crystal	space group	system	functional	remark	result
KSmTe2	R-3m	-	SevenNet-l3i5 (machine-learned potential)	-	V/N 37.5 Å³ per atom
TiMoZn4	F-43m	-	AM05	-	calculated band-gap energy 0.00 eV
HfZr4Se10 (hafnium zirconium selenide)	P-3m1	uniaxial strain ∥ [11-20]: +2%	rVV10	without LO-TO splitting	ω_max(Γ) 243 cm^-1
Ba3PtO4 (barium platinum oxide)	I4/mmm	+1% biaxial (001) strain at constant perpendicular cell length	BEEF-vdW	without LO-TO splitting	ω_max(Γ) 555 cm^-1